{"compound": "amorphous indium gallium zinc oxide with an atomic ratio of In:Ga:Zn = 4:1:1", "system": "O atom (neighbours Zn at 1.92 Å (which has 4 O), In at 2.16 Å (6 O), In at 2.17 Å (6 O), In at 2.24 Å (5 O)), quenched sample no. 4, free of defects, convolved with a 1 eV broadening function, energies calibrated on the observed peak of ZnO", "method": "r2SCAN with half a core hole", "remark": "not checked against measurements; a learned potential made the glass", "O K-edge XAS peak cross-section (1st of 2 peaks) [Mb]": 0.92, "σ_abs at O K-edge peak 2 of 2 [Mb]": 1.09}
{"compound": "reaction CH3C(CH2)CHC(CH3)CH2O* → dmpd* + O* on Ru(0001)", "system": "dmpd: 2,4-dimethylpentadienyl", "method": "optB88-vdW//rev-vdW-DF2", "remark": "not checked against measurements", "ΔE_rxn (species adsorbed separately) [eV]": -1.04}
{"compound": "intact In–O bond near the amorphous Al2O3/amorphous InGaZnO4 interface", "system": "2.0 Å into the amorphous InGaZnO4 from interface 1, total charge 0, reaction: In-O + H2 → In-H + H-O", "method": "r2SCAN+rVV10", "remark": "one path at one site in one model; the bonds that change differ from those named; not checked against measurements", "activation energy of the forward reaction [eV]": 0.74, "reverse activation energy [eV]": 1.30, "reaction energy [eV]": -0.56}
{"compound": "borophosphosilicate glass with three B and two P to 14 Si (modelled as Si28B6P4O75)", "system": "reaction Si-O + NH3 → Si-NH2 + H-O of one molecule with one Si-O bond, at one 1.66 Å bond picked for a low transition state, with the attacked Si bonded to 4 O, and the leaving O to 1 P and 1 Si at an angle of 123° to the bond, with the molecule beside it, before it reacts", "method": "r2SCAN+rVV10", "remark": "the glass is a bond-switching model; other bonds change too", "Si–O distance for the scissile bond (attacked to departing atom) [angstrom]": 1.90, "interatomic distance from the attacked Si center to the N of the reacting molecule [angstrom]": 1.90, "N(molecule)–H(transferred) distance [angstrom]": 1.03, "distance between the leaving O and the transferred H [angstrom]": 2.44}
{"compound": "free-standing wz-AlN(11-20) (bulk space group P6_3mc, thickness of 3 cation layers)", "system": "no adsorbates", "method": "r2SCAN+rVV10", "remark": "not checked against measurements", "interlayer spacing between cation layers 1 and 2 (numbered from the surface, averaged over both faces) [angstrom]": 1.398}
{"compound": "Al atom dissolved interstitially in amorphous TeO2", "system": "+3 charge state, Fermi level at the middle of the gap, averaged over supercells using the most stable site in each", "method": "PBEsol on r2SCAN geometries", "remark": "not checked against measurements; a learned potential made the glass", "solution energy relative to bulk Al [eV]": -5.07, "solution energy relative to an isolated Al atom [eV]": -8.88}
{"compound": "third intermediate in the aqueous cleavage of the Si-N bond of Si(NH2)3-NHSi(OH)3 (a cluster model of silicon nitride) by acid hydrolysis with H3O⁺", "system": "3 further explicit waters, etchant at 1 mol/L, associative path; at this point: adduct", "method": "B3LYP-D4/C-PCM", "length of the Si–N bond to the leaving group [angstrom]": 1.736, "length of the new Si-O bond [angstrom]": 1.669, "angle θ between the newly formed bond and the bond to the leaving group (LG) [degrees]": 119}
{"compound": "pristine (0001) facet of α-phase Al2O3", "system": "C atom (bonded to H, 2 C and Pt, and to Al of the surface) of intact adsorbed Pt(MeCp)Me3, at a coverage of 0.73/nm²", "method": "r2SCAN ΔSCF on r2SCAN+rVV10 geometries", "remark": "its lab check passed, but had no case like this", "carbon 1s ionisation energy referred to the adsorbate-free surface's vacuum level after calibration against a single measured line [eV]": 290.11}
{"compound": "amorphous InGaZnO4 (cooled at 270 K/ps)", "system": "Zn atom (bonded to 5 O at 1.88 to 2.24 Å), defect-free, quenched sample 1", "method": "LAK on r2SCAN geometries", "remark": "such values missed their lab check; a learned potential made the glass", "QCC C_Q for Zn-67 [MHz]": -23.5}
{"compound": "splitting of adsorbed SiHCl into adsorbed SiH and one chlorine adatom on the silicon-terminated (10-11) plane of hexagonal MoSi2", "method": "harmonic transition-state theory on r2SCAN+rVV10//rev-vdW-DF2", "remark": "the same calculation in rev-vdW-DF2 missed its lab check on barriers; the saddle has no imaginary mode on a rigid slab; the surface itself rearranges", "log10 of the rate constant of the forward reaction in s⁻¹ at 200 °C": 10.7, "log10 of the rate constant of the forward reaction in s⁻¹ at 300 °C": 11.0, "log10 of the rate constant of the forward reaction in s⁻¹ at 400 °C": 11.2, "log10(k_rev/s⁻¹) at 300 °C, per site at unit coverages": 5.9}
{"compound": "dissociation of adsorbed SiH3SiH2SiH2 into adsorbed SiH2SiH2 and SiH3 on the Si-terminated NbSi2(10-12) surface", "method": "harmonic transition-state theory on RPBE//rev-vdW-DF2", "log10 of the rate constant of the forward reaction in s⁻¹ at 200 °C": 10.2, "log10 of the rate constant of the forward reaction in s⁻¹ at 300 °C": 10.6, "log10 of the rate constant of the forward reaction in s⁻¹ at 400 °C": 10.9}
{"compound": "H/Ge(100)-(2×1) at one H per dimer atom", "system": "BCl3 adsorbed, in-plane cell area 1.28 nm²", "method": "transition-state theory on optB88-vdW//r2SCAN+rVV10", "remark": "not checked against measurements", "log10(k_des/s⁻¹) for molecular desorption at 150 °C": 12.8}
{"compound": "Pd6P", "space_group": "P21/c", "method": "RPBE//rev-vdW-DF2", "remark": "not checked against measurements; counts from a falsely ferromagnetic state of an element", "formation enthalpy (from solid Pd and black phosphorus) [eV per atom]": -0.32}
{"compound": "Mg atom dissolved interstitially in amorphous InGaZnO4", "system": "+2 charge state, Fermi level at the middle of the gap, averaged over supercells using the most stable site in each", "method": "PBEsol on r2SCAN geometries", "remark": "not checked against measurements; a learned potential made the glass", "solution energy relative to bulk Mg [eV]": -5.15, "solution energy relative to an isolated Mg atom [eV]": -6.86}
{"compound": "hydrogen-covered silicon (110) surface", "system": "reaction GaCl3(g) + H* → GaCl2* + HCl(g) (exchange with a surface group; the two bonds swap partners) at a surface Si atom, in-plane supercell area 1.25 nm²", "method": "ωB97M-V//r2SCAN+rVV10 with a CCSD(T) cluster correction", "remark": "not checked against measurements; other bonds change too", "reaction energy after desorption of the gaseous product, relative to the separated reactants [eV]": 0.23, "reaction energy excluding product desorption (separated reactants to adsorbed products) [eV]": 0.03, "energy of desorption of the gaseous product [eV]": 0.20}
{"compound": "CoSi", "space_group": "P213", "system": "unsupported 2.41-nm-thick nanosheet with (100) faces, made, at 300 K, transport along the better-conducting in-plane <100> axis, 44 atomic layers thick, two Co/Si surfaces each cut 0.87 Å above the adjacent Co/Si layer", "method": "PBEsol + non-self-consistent spin-orbit coupling on rescaled r2SCAN geometries", "remark": "not checked against measurements; functionals differ widely on its moments", "ballistic conductance per unit width for a Fermi level shift of -0.2 eV [G₀/nm]": 7.81, "ballistic conductance per unit width for a Fermi level shift of -0.1 eV [G₀/nm]": 5.36, "ballistic conductance per unit width for a Fermi level shift of +0.1 eV [G₀/nm]": 5.70, "ballistic conductance per unit width for a Fermi level shift of +0.2 eV [G₀/nm]": 5.99}
{"compound": "SiMe3Cl adsorbed on fluorinated monoclinic ZrO2(-111), with 18.0 F per nm²", "system": "coverage 0.75 × 10¹⁴ cm⁻², molecular state", "method": "HSE06-D3//r2SCAN+rVV10", "remark": "not checked against measurements; the surface is metastable, as it has a lower form; a bond of the surface opens", "energy of adsorption, negative when adsorption is favorable [eV]": -0.81}
{"compound": "wurtzite AlN alloyed with Sr and Zr at 12.5% and 12.5% of the cation sites, respectively", "system": "unstressed single-domain crystal, disorder represented by a single Al36Sr6Zr6N48 quasirandom cell", "method": "r2SCAN+rVV10", "frozen-ion piezoelectric constant e33 [C/m²]": -0.54, "internal-strain term of e33 [C/m²]": 1.92, "clamped-ion elastic constant C33 [GPa]": 388}
{"compound": "cleavage of the Sn–O bond of the tin silicate cluster model Sn(OH)3-OSi(OH)3 by HF2⁻ in water", "system": "with 3 extra explicit water molecules and 1 M etchant, route where the new group first attaches to the metal", "method": "ωB97M-V/SMD//B3LYP-D4", "remark": "this method missed its lab check; includes the metal's uptake of water; the metal may hold too few waters; forms with a further bridge, which can be much lower, were left out", "ΔEel(separated reactants → reactant complex) [kJ mol⁻¹]": -133.8, "electronic energy of the Sn–F bond-forming first transition state with respect to the separated reactants [kJ mol⁻¹]": -99.4, "electronic energy of the first intermediate (bond intact, new non-water ligand on the metal) relative to the separated reactants [kJ mol⁻¹]": -167.6, "electronic energy of TS2 (Sn–F bond formation) relative to separated reactants [kJ mol⁻¹]": -122.5, "ΔEel of INT2 vs. separated reactants (scissile bond intact, new non-aqua ligand on the metal) [kJ mol⁻¹]": -187.0, "E(TS3) − E(separated reactants) for the step with 2 H transfers [kJ mol⁻¹]": -148.3}
{"compound": "clean molybdenum (110) surface", "system": "ordered monolayer of the thiol C11H24S (R-SH → RS* + ½ H2, R = undecyl), Γ = 4.09 molecules nm⁻², 2/cell", "method": "rev-vdW-DF2", "remark": "this kind of calculation missed its lab check; such tilts were far too large", "average tail tilt angle from the surface normal [degrees]": 44.5}
{"compound": "O vacancy with added F near the interface of SiO2 on Si0.75Ge0.25(001) strained to Si", "system": "d_int = 1.8 Å (in a-SiO2, from interface #1)", "method": "HISS", "remark": "one site in one model; not checked against measurements", "detachment energy of fluorine as a free atom, with the charge state staying at 0 [eV]": 4.57, "energy released on binding a free F atom with the Fermi level at the bottom of the Si0.75Ge0.25 conduction band [eV]": 4.65}
{"compound": "gas-phase dissociative electron attachment e⁻ + SiMe2(OH)2 → SiMe(OH)2⁻ + CH3", "method": "r2SCAN-D4//ωB97X-D3(BJ)", "remark": "not checked against measurements", "thermodynamic energy threshold E_thr at 0 K [eV]": 2.87}
{"compound": "hydroxylated monoclinic HfO2 (001) facet with 7.6 μ-OH groups per nm²", "system": "C atom (in C6H17HfN2O; bonded to 2 H, N and C; one of 2 alike) of the adsorbed product of the step O-Hf(NEtMe)3* + H2O → O-Hf(NEtMe)2(OH)* + HNEtMe (earlier: Hf(NEtMe)4 binds at O-H and loses NEtMe as HNEtMe), at a coverage of 0.95/nm²", "method": "r2SCAN on r2SCAN+rVV10 geometries", "remark": "the product may have lower forms", "Bader atomic charge q(C) in the electronic ground state [e]": 0.43, "Bader charge on C in the core-hole state, including the charge of the hole [e]": -0.71, "gain in QTAIM electron population of the adsorbate due to the core hole (exaggerates the charge transfer)": 0.13, "peak-to-peak variation of the initial-state carbon 1s shift among like atoms [eV]": 0.21}
{"compound": "amorphous In-Ga-Zn oxide (In:Ga:Zn = 3:1:2)", "system": "O atom (bonded to 3 In and 1 Ga; 3.83 Å from the defect) at interstitial H (charge +1; as a hydroxyl; nearest metals Zn at 2.3 Å, Ga at 2.4 Å, Zn at 2.7 Å, In at 2.8 Å and Ga at 2.9 Å)", "method": "LAK on r2SCAN geometries", "remark": "such values missed their lab check; a learned potential made the glass; the sign means little, as η is near 1", "C_Q(¹⁷O) [MHz]": -3.28}
{"compound": "step in which adsorbed CH3C(C)CH2 and adsorbed O react to give adsorbed CH3C(C)CH and adsorbed OH on W(110)", "method": "rev-vdW-DF2", "remark": "this method missed its lab check", "energy barrier measured from the isolated adsorbed reactants [eV]": 1.25}
{"compound": "B3 AlAs", "system": "iodine at the arsenic position (I_As)", "method": "HSE06", "remark": "a charge may not be stable", "(2+/+) level relative to the valence band maximum [eV]": 1.70, "(2+/+) level's depth below the conduction band minimum [eV]": 0.39, "(+/0) level relative to the valence band maximum [eV]": 1.79, "(+/0) level's depth below the conduction band minimum [eV]": 0.30}
{"compound": "second transition state in the aqueous oxidation of the Si-Si bond of Si(SiH3)2F-SiH3 (a cluster model of silicon) by HO2⁻", "system": "3 further explicit waters, etchant at 1 mol/L, multistep oxidation; at this point: Si-O forms and Si-O breaks", "method": "B3LYP-D4/C-PCM", "Si–Si distance to the leaving group [angstrom]": 2.354, "imaginary frequency (absolute value) [cm-1]": 45}
{"compound": "4H-SiC", "system": "zinc at the carbon position (Zn_C), lattice site of multiplicity 2 and Wyckoff letter b, bonded to 4 Si, bond lengths averaging 1.88 Å", "method": "r2SCAN with HSE06 band edges", "remark": "a further charge may be stable; a charge may not be stable", "maximum stable charge state, q_max [e]": 4, "q_min (lowest stable charge state) [e]": -2}
{"compound": "amorphous SiO2 with 4.1 Si-CH3 groups/nm²", "system": "C atom (in a molecule with no bond to the surface; bonded to H, C and N; 0.6 Å below the adsorbate-free surface's top heavy atom) of intact adsorbed imidazole, at a coverage of 0.69/nm²", "method": "PBEsol ΔSCF on r2SCAN+rVV10 geometries", "remark": "not checked against measurements; one small patch, and a learned potential made the glass", "core-level C 1s binding-energy shift (relative to C bonded to H, C and N in gaseous imidazole, 1.37 and 1.37 Å from its heavy neighbours) [eV]": -1.34}
{"compound": "one In adatom on unsupported graphene with a divacancy whose 4 edge carbons are replaced in alternation by N and O", "method": "HSE06+rVV10 on r2SCAN+rVV10 geometries", "remark": "not checked against measurements", "trans-sheet penetration energy barrier measured from the as-landed position [eV]": 2.48}
{"compound": "tetragonal (P42/nmc) ZrO2 with S on 6.25% of the anion sites", "system": "Zr32O60S4 supercell, zero stress", "method": "LDA", "remark": "not checked against measurements; the tetragonal cell is distorted, and is tetragonal only on average", "minimum pseudocubic lattice parameter [angstrom]": 5.117, "intermediate pseudocubic lattice parameter [angstrom]": 5.135, "largest pseudocubic lattice parameter [angstrom]": 5.240}
{"compound": "wurtzite AlN with Mg on 25% of the cation sites and W on 8.33% of the cation sites", "system": "stress-free, one quasi-random Al32Mg12W4N48 cell", "method": "r2SCAN+rVV10", "mean Al charge state from Bader partitioning, positive for electron loss [e]": 2.49, "mean W charge state from Bader partitioning, positive for electron loss [e]": 2.48, "mean Mg charge state from Bader partitioning, positive for electron loss [e]": 1.70, "mean N charge state from Bader partitioning, positive for electron loss [e]": -2.29}